Simulation summary

rev-vdW-DF2//r2SCAN+rVV10 predicts that the reaction HCl(g) → HCl(surface, split or whole) on reconstructed alpha-cristobalite SiO2(101) slab with NH2, 2.5 HCl per nm² adsorbed (1.63 nm² cell) (remark: not checked against measurements; the surface is metastable, as it has a lower form) has a mean reaction energy between zero coverage and this coverage of -0.94 eV and an avg. reaction energy, initial coverage 1.2 nm⁻², final coverage as stated of -1.03 eV.

RPBE//r2SCAN+rVV10 predicts that the reaction O(surface) + 2 HF(g) → 2 F(surface) + H2O(g) on restructured fluorinated (10-10)-oriented wurtzite ZnO surface with F, after exchanging 4.5 × 10¹⁴ O atoms/cm² for 2 F apiece (1.34 nm² cell) (remark: not checked against measurements; a rebuilt layer, which a real surface needn't reach) has a mean reaction energy between zero coverage and this coverage of -0.26 eV and an avg. reaction energy, initial coverage 3.0 nm⁻², final coverage as stated of -0.24 eV.